We ran DFT (PBEsol) on tetragonal ordered Hf0.5Ti0.5O2 (P-4m2) (on the lattice of HfSnO4) and found that its avg. NN distance rNN is 1.995 Å and its average Ti-site bond length (4 nearest neighbors) is 1.973 Å.
We ran DFT (PBEsol) on orthorhombic SrCaTiMnO6 (Pmmm) and found that its maximum site-projected spin moment is 2.292 μB.